DFT results

r2SCAN run on amorphous indium zinc oxide with an atomic In:Zn ratio of 5:1, O atom (bonded to 3 In and 1 Zn; 3.11 Å from the defect) at interstitial H (charge -1; as H on metal; nearest metals In at 1.9 Å, In at 2.3 Å, Zn at 2.6 Å, Zn at 2.9 Å and In at 3.2 Å) (remark: such values missed their lab check; a learned potential made the glass; usually not the lowest form at this charge; the sign means little, as η is near 1) finished: nuclear quadrupole coupling constant C_Q of ¹⁷O = -1.59 MHz, EFG tensor asymmetry = 0.92
RPBE + Boltzmann transport run on NiAs-type IrSn in P63/mmc (remark: the same calculation in r2SCAN missed its lab check) finished: ρ_ph along the a axis at 373 K = 10.9 micro-ohm cm, c-axis phonon-limited resistivity at 373 K = 23.7 micro-ohm cm, orientationally averaged phonon-limited resistivity at 373 K = 13.3 micro-ohm cm
ωB97M-V//ωB97X-D3(BJ) run on dissociative attachment process e + WHF → H + WF⁻ in the gas phase (remark: not checked against measurements) finished: minimum energy thermochemically required for the reaction at 0 K = 1.77 eV
ωB97X-D3(BJ) run on gaseous Mo(cod)(CO)⁻, doublet, anion of: carbonyl(1,5-cyclooctadiene)molybdenum finished: smallest molybdenum–carbon internuclear separation (central atom to ligand) = 1.985 Å, longest center-to-ligand Mo–C distance = 2.200 Å, C-Mo-cod angle = 129 degrees